Mg4Ni5Bi4 in R3m | r2SCAN | resistivity times mean free path along worst axis 27.1 ×10⁻¹⁶ Ω m²